Q: What does r²SCAN on r²SCAN+rVV10 geometries give for a freestanding (001)-oriented tetragonal ZrO2 (P42/nmc) thin film with a thickness of 2 cation layers (H2O adsorbed on both surfaces at 2 per 26 Å² each, indexed to lattice parameters 3.6, 3.6 and 5.2 Å) (remark: not checked against measurements; it may have no barrier to the lower form; sensitive to the arrangement of H; only metastable)?
A: The magnitude of the difference between its faces' vacuum levels is 0.62 eV.

Task: estimate the PW6B95-D3(BJ)//ωB97X-D3(BJ) result for the gas-phase reaction of Ru(CO)3 with PH3 giving the oxidative-addition product RuH(PH2)(CO)3 (remark: the same calculation in ωB97M-V missed its lab check on transition metals' reaction enthalpies).
Answer: reaction enthalpy at 298 K -156.4 kJ/mol

Q: What does r2SCAN meta-GGA give for a Zn atom (bonded to 4 O; 2.95 Å from the defect) at interstitial H (charge -1; as a hydroxyl; nearest metals In at 2.3 Å, Zn at 2.5 Å, In at 2.5 Å, In at 2.7 Å and Zn at 3.0 Å) in amorphous phase of In-Ga-Zn-O with 5:1:3 cation stoichiometry (remark: such values missed their lab check; a learned potential made the glass; metals trap two of the electrons, and in HSE06 such forms are almost never as stable as charge +1; includes a lasting rearrangement of the glass)?
A: The quadrupole coupling C_Q of ⁶⁷Zn is -17.8 MHz and the field-gradient asymmetry η is 0.54.

Task: estimate the HSE06 on r²SCAN geometries result for orthorhombic Pmc2₁ MgZnO2 with Ce at 2.6×10²¹ cm⁻³ on 12.5% of Mg sites (ordered alloy, periodically repeated neutral dopants, lattice constants fixed at the undoped r2SCAN values, no SOC) (remark: this method missed its lab check).
Answer: optical effective mass along a (undoped host with as many electrons in rigid bands) 0.567 m_e, optical effective mass along b (undoped host with as many electrons in rigid bands) 0.584 m_e and optical effective mass along c (undoped host with as many electrons in rigid bands) 0.574 m_e

Q: What does HSE06 ΔSCF give for a Si atom (bonded to 3 Si at 2.35 to 2.37 Å and 1 Ge at 2.39 Å; 3.9 Å from the defect's centre; 7.3 Å into the Si0.75Ge0.25 from the Si0.75Ge0.25/SiO2 interface at the channel's upper face) at a Si vacancy (charge 0; spin moment 2 μB; 7.3 Å into the Si0.75Ge0.25 from the Si0.75Ge0.25/SiO2 interface at the channel's upper face) in a stack of HfO2/SiO2/strained-Si0.75Ge0.25(001) stack (Si in-plane lattice parameter) (remark: atoms' shifts narrowly missed their lab check; one small model of the interface; the alloy is an ordered stand-in; the mean of any spin-split line; the frozen core made Si's shifts 12% too large in test molecules)?
A: The core-level Si 2p binding-energy shift (relative to the mean line inside the Si0.75Ge0.25 without the defect) is -0.11 eV.

Q: What does ωB97X-D3(BJ) give for the transition state for gas-phase ligand exchange between In(CH3)3 and TiCl4 to give In(CH3)2Cl and Ti(CH3)Cl3 (on the S = 0 spin surface)?
A: The magnitude of the imaginary frequency is 83 cm-1 and the total Hirshfeld charge on the first reactant's atoms is -0.07 e.

Task: estimate the RPBE//r²SCAN+rVV10 result for the reaction O-SnCl3* + H2O → O-SnCl2(OH)* + HCl (co-reactant's ligand exchange; following O-H* + SnCl4 → O-SnCl3* + HCl; the grafted Sn is bonded to one O and one OH of the surface) on hydroxylated rutile SnO2(110) with terminal OH at 4.7 nm⁻² and bridging OH at 4.7 nm⁻² (surface supercell of 1.29 nm²) (remark: r2SCAN+rVV10 missed its lab check on barriers; sensitive to the slab's thickness).
Answer: activation barrier (from the adsorbed state) 0.82 eV, transition-state energy (relative to the separated reactants) 0.76 eV, reverse barrier (from the adsorbed products) 0.27 eV and overall barrier (largest rise from any state to a later one, desorption included) 0.82 eV

Q: What does RPBE on rescaled r²SCAN geometries give for a free-standing 0.56 nm diameter [2-1-10] nanowire of Cu2Al3 (space group P-3m1) (7 atoms per repeat, as Al4Cu3) (remark: not checked against measurements)?
A: The excess energy over the bulk crystal (0 K, surplus atoms referred to Cu metal) is 0.724 eV/atom and the excess energy per nominal surface area (0 K, surplus atoms referred to Cu metal) is 1.08 J/m².